| formula | case | method | nearest-neighbor distance from the molecule's C to inhibitor H [Å] | vertical distance of the precursor's Ru above the undisturbed layer's highest heavy atom [Å] | q_Bader of the adsorbed molecule [e] |
|---|---|---|---|---|---|
| wz-CoO(0001) with 5.7 bridging OH nm⁻², as a model of the native oxide on cobalt | tricarbonyl(trimethylenemethane)ruthenium adsorbed on a full inhibitor layer of (dimethylamino)trimethylsilane (bound by SiMe3(NMe2) + H* → SiC3H9* + C2H7N; 2.8 per nm²), 1.40 nm² cell | r2SCAN+rVV10 | 2.73 | 3.9 | -0.01 |